Calculated properties

cubic cadmium telluride, tellurium divacancy (VTe–VTe), energetically preferred configuration in each charge state | HSE (remark: not checked against measurements) | ε(+2/0) − E_VBM at ΔV/V = -1.5% (hydrostatic): 1.013 eV | ε(+2/0) − E_VBM at ΔV/V = +1.5% (hydrostatic): 1.229 eV | ε(+2/0) − E_VBM at -2% (001) biaxial strain, lowest-energy orientation: 0.935 eV | ε(+2/0) − E_VBM at +2% (001) biaxial strain, lowest-energy orientation: 1.115 eV | (+2/0) charge transition level above the VBM at -1% strain under uniaxial stress along [110], most favorable defect orientation: 1.042 eV | (+2/0) charge transition level above the VBM at +1% strain under uniaxial stress along [110], most favorable defect orientation: 1.126 eV
SiC (silicon carbide) in F-43m, compressive loading in the [110] direction, uniaxial stress state | r²SCAN | elastic strain energy per atom under a compressive strain of 12%: 290.8 meV/atom
gas-phase abstraction Rh(MeCp)(chd) + NH2 → Rh(cyclo[CH2CHCHCHCHCH])(MeCp) + NH3, chd: 1,3-cyclohexadiene | ωB97M-V//ωB97X-D3(BJ) | κ_Eck at 100 °C for the highest-lying TS: 0.44 | κ_Eck at 200 °C for the highest-lying TS: 0.48 | κ_Eck at 300 °C for the highest-lying TS: 0.51 | κ_Eck at 400 °C for the highest-lying TS: 0.53
Rh(100) with adsorbed CH2C(O)CHC(C)O | r2SCAN+rVV10//rev-vdW-DF2 (remark: the same calculation in rev-vdW-DF2 missed its lab check) | formation energy referenced to gas-phase CH4, H2O and H2: 5.61 eV
reaction CoCp(CO)2* → Co(CO)2* + (Cp)* on Co/Si-terminated CoSi(100) precovered with 1.9 (Cp) per nm², slab cell with a surface area of 1.56 nm² | rev-vdW-DF2 (remark: this method missed its lab check on clean surfaces' barriers; an adsorbed state may be short-lived; the barrier may be far too high, as the path may not begin at the reactant's lowest pose) | forward activation barrier from the adsorbed reactant: 0.72 eV
(101)-oriented α-cristobalite SiO2 with a single-silanol surface concentration of 4.9 × 10¹⁴ cm⁻², Y atom (in C12H14O3Y; bonded to 9 C, and to 2 O of the surface) of the adsorbed product of the step O-Y(MeCp)2* + O3 → O-Y(MeCp)(MeCpO3)* (earlier: Y(MeCp)3 binds at O-H and loses MeCp as MeCpH), at a coverage of 0.61/nm² | r2SCAN on r2SCAN+rVV10 geometries (remark: the product may have lower forms) | Bader effective charge of yttrium in the ground state: 2.04 e | Bader charge of Y with the core hole (hole charge included): 2.15 e | increase in the adsorbate's Bader electron population with the core hole (an overestimate of the charge transfer): 0.18
a-Ga-Zn-O (cation ratio Ga:Zn = 2:1), O atom (bonded to 1 Ga and 2 Zn; 3.64 Å from the defect) at interstitial H (charge -1; as a hydroxyl; nearest metals Ga at 2.4 Å, Ga at 2.4 Å, Ga at 2.7 Å, Zn at 2.8 Å and Ga at 3.1 Å) | r²SCAN (remark: not checked against measurements; a learned potential made the glass; metals trap two of the electrons; includes a lasting rearrangement of the glass; without the cell's charged background, about 0.2 eV higher per unit of positive charge; with the core hole its sign may differ) | O 1s BE shift (initial state only) vs. mean O BE of the defect-free film: -0.37 eV | O 1s binding energy shift in the initial-state approximation, relative to the same atom without the defect: -0.13 eV
GaAlAs2 (P-4m2) with a substitutional Se concentration of 3.4×10²⁰/cm³ (1.56% of As lattice sites), neutral dopants arranged periodically in an ordered alloy, fixed undoped r2SCAN cell, without spin-orbit interaction | TASK on r2SCAN geometries (remark: not checked against measurements) | host-core-aligned shift of the valence band maximum (VBM) with doping: -0.028 eV | Bloch spectral weight of the VB edge: 98 % | Se contribution to the valence band maximum: 0.5 % | CBM shift upon doping, with host-core alignment: -0.046 eV | spectral weight retained by the conduction band edge: 97 % | proportion of the CBM wavefunction residing on Se: 1.6 %
bare bixbyite Y2O3(111), reaction Y* + 3 Hdmae(g) → Y vacancy holding 3 H + Y(dmae)3(g) (dmae = 2-dimethylaminoethoxide) at a top Y atom (originally bonded to 5 O), 1.94 nm² cell | HSE06-D3(BJ)//r2SCAN+rVV10 (remark: r2SCAN+rVV10 missed its lab check on which materials etch) | overall energy of reaction per atom etched: -0.12 eV
lone Os adatom on an octahedrally coordinated (1T) PtSe2 monolayer | r2SCAN+rVV10 (remark: may depend on the cell and k-mesh; functionals disagree on its spin) | shortest interatomic distance to Se at the top of the lowest hopping barrier: 2.34 angstrom | transition-state height above the clean surface's topmost atom, for the lowest-barrier hop: 1.40 angstrom | Bader charge at the saddle point for the most favorable hop: 0.24 e | absolute Hirshfeld spin moment of the adatom at the saddle point of the easiest hop: 1.94 μ_B
a shorted capacitor of polar (Pca21) Hf0.5Zr0.5O2 (001) between Mo(110) electrodes, 8 cation planes thick, ordered alloy, bcc Mo strained to fit the film, abrupt single-domain model, polarization counted from cubic fluorite, with Pt in place of the metal of the electrode's first plane at its top interface, polarized away from the top interface | LDA on r2SCAN+rVV10 geometries (remark: the same calculation in HSE06 missed its lab check; an electrode reconstructed) | conduction-band offset from the electrode Fermi level (P away from the interface): 1.88 eV | electron injection barrier at the electrode to which the polarization points: 1.19 eV | φ_Bp at the interface where P points from the electrode into the film: 2.07 eV | hole Schottky barrier height with polarization pointing toward the interface: 2.76 eV
dissociation of adsorbed H2O2 into 2 adsorbed OH on Ir(111) at a Cp precoverage of 1.9 nm⁻², slab cell with a surface area of 1.61 nm² | rev-vdW-DF2 (remark: this method missed its lab check on clean surfaces' barriers; the layer has a lower arrangement that the search missed; the clean surface's cell may differ in width) | transition-state destabilisation relative to the clean surface, both energies referenced to the gas (positive = less stable): -0.07 eV
ferroelectric o-phase (Pca21) HfO2 (111) layer between two grounded Ru (0001) contacts, 6 cation planes thick, hcp Ru strained to fit the film, abrupt single-domain model, polarization counted from cubic fluorite, with 1/2 O removed for each outermost cation at its top interface, polarized away from the top interface | r2SCAN+rVV10 (remark: not checked against measurements; includes any change in the interface's reconstruction) | reduction energy of the stoichiometric interface (relative to O2 at 0 K, uncorrected): 4.08 eV per O removed
InGaZnO4 (IGZO) in P2/m, Zn–vacancy defect pair (ZnGa–VGa), ordered-cation model, N↑ − N↓ equivalent to 0 μB at q = -2 and 1 μB at q = -3, q = -2 not in its lowest-energy configuration but a metastable one | HISS + one-dimensional multiphonon theory with HSE06 coupling (remark: one charge is never the lowest (negative U); may be a broken-symmetry spin state; a lower electronic state was found; the pair isn't bound at some charges; the carrier changes its orbital on the way; from an extrapolated curve; near or past the s-wave limit, so it only shows fast capture; such values missed their lab check badly, and real capture can be far faster) | direct multiphonon hole capture cross-section at 300 K, charge state -3: 5.1e-14 cm²
zinc-blende ZnS in F-43m, Ag on Zn's site next to a vacancy of Zn, in its lowest form at each charge | HSEsol (remark: not checked against measurements) | relaxation volume (charge state -1, electron reservoir at the VBM): 1.4 Å3 | relaxation volume ΔV_rel of the -1 charge state, Fermi energy at the conduction band edge: -7.9 Å3 | (dE_f/dε_∥)_min over orientations, (001) biaxial strain, tension positive, q = -1, E_F = E_VBM: -39 meV/% | maximum dE_f/dε over defect orientations for biaxial tensile strain in the (001) plane, q = -1, E_F at the VBM: 62 meV/% | minimum ∂E_form/∂ε over orientations, uniaxial tension along [110] with lateral relaxation, charge state -1, Fermi level at E_v: -33 meV/% | formation energy change per unit tensile strain under [110] uniaxial stress, highest value over orientations, q = -1, E_F at the valence band maximum: 72 meV/%
a-Ga-Zn-O (cation ratio Ga:Zn = 1:5), Zn atom (bonded to 4 O at 1.90 to 2.02 Å), quenched sample no. 6, free of defects | LAK on r2SCAN geometries (remark: such values missed their lab check; a learned potential made the glass) | nuclear quadrupole coupling constant C_Q of ⁶⁷Zn: 18.4 MHz
the gas-phase oxidative addition Ru(C6H6) + GeH4 → RuH(C6H6)(GeH3) | PBE0-D3(BJ)//ωB97X-D3(BJ) (ωB97X-V for some structures) (remark: the same calculation in ωB97M-V missed its lab check on transition metals' reaction enthalpies) | 298 K reaction enthalpy: -176.3 kJ mol⁻¹
unmodified ruthenium (0001), ordered monolayer of the phosphonic acid C18H39O3P (R-PO(OH)2 → RPO3* + H2, R = octadecyl), packing density 3.97 molecules/nm², 1 per supercell | r2SCAN+rVV10 on rev-vdW-DF2 geometries (remark: this kind of calculation missed its lab check; such changes were mostly too negative) | change in work function after coating (Δφ): -1.03 eV
AlH(CH3) on Al3Sc(111) with mixed Al/Sc termination and a Me-amd precoverage of 2.5 per nm², 2.03 nm² cell, Me-amd: N,N'-dimethylacetamidinate | r2SCAN+rVV10//rev-vdW-DF2 (remark: the same calculation in rev-vdW-DF2 missed its lab check on clean surfaces) | formation energy from bulk Al and gaseous CH4: -0.17 eV
Si_2Ge≡Ge• dangling bond with added O, near the SiO2/relaxed Si0.5Ge0.5(001) interface, Si0.5Ge0.5 side of interface 1, d = 0.9 Å | TASK (remark: one site in one model; one charge is only metastable; a lower structure may be missing; the passivant also bonds to other atoms; its rebonding leaves an atom further out short of a bond; the same calculation in HSE06 missed its lab check) | energy of the +1/0 transition level relative to the valence-band edge of Si0.5Ge0.5: -0.24 eV
near-interface O vacancy in Si2N2O/Si(001), distance to interface 2 = 1.8 Å, in a-Si2N2O, Si coordination number 2 | HSE (remark: one site in one model; one charge is only metastable; the defect moves or rebonds away from this site; its rebonding leaves an atom further out short of a bond; this method missed its lab check; includes rebonding) | mass-weighted distortion ΔQ (+2/+1): 4.0 amu^½ Å
antipolar o-Hf0.25Zr0.75O2 (Pbca) with 6.25% Gd cation substitution compensated by 1.56% vacancies on the O sublattice, σ = 0, single SQS configuration, Zr23Hf7Gd2O63 | r2SCAN+rVV10 | mean Bader charge on Gd atoms: 2.19 e | mean Bader charge on Zr atoms: 2.69 e | mean Bader charge on Hf atoms: 2.72 e | mean Bader charge on O atoms: -1.35 e
hydroxylated monoclinic HfO2(-111), with 2.3 terminal OH and 2.3 bridging OH per nm², band of the bend of OH bonded to Hf (one mode per cell) at the reacting site before the step O-H* + InMe3 → O-InMe2* + CH4, 1.3 nm² cell | rev-vdW-DF2 (remark: such values missed their lab check in r2SCAN+rVV10) | harmonic frequency: 679 1/cm
amorphous In-Ga-Zn oxide (In:Ga:Zn = 3:1:1), In atom (bonded to 6 O; 3.41 Å from the defect) at interstitial H (charge -1; as a hydroxyl; nearest metals Zn at 2.4 Å, In at 2.6 Å, Ga at 2.6 Å, In at 2.7 Å and In at 2.9 Å) | HSE06 on r2SCAN geometries (remark: such values missed their lab check, which had only other elements; a learned potential made the glass; metals trap two of the electrons, and in HSE06 such forms are almost never as stable as charge +1; includes a lasting rearrangement of the glass) | C_Q(¹¹⁵In): 355 MHz